atomic O on the Si-terminated MnP-type RhSi(011) surface, axes b < a < c, the most weakly bound atom of an adsorbed layer of 5.1 O atoms/nm² (4 per cell), with the others left on the surface, most stable site; rev-vdW-DF2 (remark: metastable, as a structure with a displaced host atom lies lower); height of the oxygen atom over the uppermost atoms of the pristine surface: 0.67 Å; minimum O–Si interatomic distance: 1.67 Å; minimum O–Rh interatomic distance: 2.09 Å; distance from O to its nearest O neighbor in the adlayer: 2.65 Å; q_Bader(O): -1.24 e
V_O+NH near the interface of amorphous Al₂O₃ on amorphous InGaZnO₄, z = 0.4 Å into amorphous Al₂O₃, with z = 0 at interface 2; DFT-HSE06 (remark: one site in one model; the passivant doesn't stay bonded at the defect; includes a wider rearrangement of the stack; an unsure charge correction; this method missed its lab check); +6/+5 CTL referenced to the VBM of amorphous InGaZnO₄: 1.05 eV; +5/0 CTL referenced to the VBM of amorphous InGaZnO₄: 1.91 eV
gaseous FeCpEt(CO)2, name: dicarbonyl(cyclopentadienyl)(ethyl)iron; binary-encounter-Bethe (BEB) theory on G0W0 levels//ωB97X-D3(BJ) (remark: not checked against measurements); peak value of the total electron ionisation cross-section Q_ion: 27.9 Å²; electron energy at the peak of the ionisation cross section: 84 eV
reaction SiH3Cl* → SiH2Cl* + H* on Si-terminated C54-TiSi2(111) precovered with 3.9 (Cp) per nm², in-plane cell area 1.82 nm²; harmonic transition-state theory on optB88-vdW//rev-vdW-DF2 (remark: the same calculation in rev-vdW-DF2 missed its lab check on clean surfaces' barriers; the layer has a lower arrangement that the search missed; the barrier may be too high, as the path starts above the reactants' lowest state; the path may rise further; only an estimate, as no saddle converged); 200 °C forward rate constant, log10(k/s⁻¹): -0.3; 300 °C forward rate constant, log10(k/s⁻¹): 1.6; 400 °C forward rate constant, log10(k/s⁻¹): 3.0; base-10 logarithm of the reaction probability per incident gas molecule at 300 °C, if not blocked by the layer: -9.7
hafnium diboride (HfB₂) [P6/mmm, No. 191], vacancy-mediated migration of Pt, at a Hf lattice site with a paired Hf vacancy, rich limits bounded by the pure elements or by spontaneously forming vacancies, no competing compounds included; PBEsol on r2SCAN geometries (remark: the same calculation in r2SCAN missed its lab check; may not be converged with the cell's size; an upper bound; diffusion in real samples may be far faster); activation energy for diffusion including vacancy formation in the hafnium-rich limit: 9.64 eV; activation energy for diffusion including vacancy formation in the boron-rich limit: 6.41 eV
a-InGaO (In:Ga = 1:5), O atom (bonded to 1 In and 2 Ga; 3.20 Å from the defect) (the higher in shift of 2 such) at an O vacancy (charge 0; the missing O was bonded to 3 Ga; nearest metals Ga at 1.4 Å, Ga at 1.6 Å, Ga at 2.8 Å, Ga at 3.2 Å and Ga at 3.4 Å); DFT-r2SCAN (remark: not checked against measurements; a learned potential made the glass; with the core hole its sign may differ); O 1s binding energy shift without final-state effects, relative to the O average in the defect-free film: -0.05 eV; O 1s binding energy shift in the initial-state approximation, relative to the same atom without the defect: -0.24 eV
oxygen interstitial near the heterointerface of an amorphous La₂O₃ film on amorphous SiO₂, interface 1, 1.8 Å deep in a-La₂O₃, charge +2 with 4 La neighbours, charge -2 with 4 La neighbours, Fermi energy at the a-La₂O₃ valence-band top, O₂-molecule reservoir; DFT-HSE06 (remark: one site in one model; the defect moves or rebonds away from this site; not converged with the cell's size; its depth differs with its charge; not checked against measurements); formation energy of the defect with charge q = +2: -3.07 eV
osmium monosilicide (OsSi) [Pm3̄m, No. 221], free-standing (110) nanofilm (thickness 1.87 nm), 9-layer slab; RPBE on rescaled r2SCAN geometries; density of states at the Fermi level: 0.374 states/(eV atom)
reaction Al(Cp)* → Al* + (Cp)* on Al/Cu-terminated η2-CuAl(001) (axes b < c < a); r2SCAN+rVV10//rev-vdW-DF2 (remark: this method puts whole depositions too far uphill); ΔE_rxn (species adsorbed separately): -0.46 eV
reaction Si2Cl6* → 2 SiCl3* on Si-terminated tetragonal MoSi2(112) precovered with 3.2 N(CH3)2 per nm², in-plane cell area 1.24 nm²; harmonic transition-state theory on optB88-vdW//rev-vdW-DF2 (remark: the same calculation in rev-vdW-DF2 missed its lab check on clean surfaces' barriers; DFT didn't follow the whole path; may be too fast, as any rise to the separated fragments isn't counted; further bonds break past the saddle); 200 °C forward rate constant, log10(k/s⁻¹): -6.0; 300 °C forward rate constant, log10(k/s⁻¹): -3.0; 400 °C forward rate constant, log10(k/s⁻¹): -0.9; base-10 logarithm of the reaction probability per incident gas molecule at 300 °C, if not blocked by the layer: -13.2
amorphous Ga-Zn oxide (Ga:Zn = 1:2), H atom (neighbours Zn at 1.60 Å (which has 3 O), Zn at 1.78 Å (2 O); nearest O at 2.85 and 2.91 Å) at an O vacancy holding two H (charge 0; as two H on metals; the missing O was bonded to 4 Zn; nearest metals Zn at 1.6 Å, Zn at 1.8 Å, Zn at 2.3 Å, Zn at 2.6 Å and Zn at 3.4 Å); DFT-r2SCAN (remark: such values missed their lab check, which had only other elements; a learned potential made the glass); ²H QCC (C_Q): 0.063 MHz; quadrupole asymmetry parameter η: 0.36
4H-carborundum, Mo substitutional on Si (Mo_{Si}), 4H polytype, charge -1, spin 3/2, on the quasi-cubic site of Si, about Cs symmetry, nucleus: Si with 4 C at 1.83 to 1.89 Å, 3.12 Å from the atom with the most spin, mean of 2 alike; r2SCAN on HSE06 geometries; integrated spin magnetization in the atom's Voronoi volume: 0.036 electrons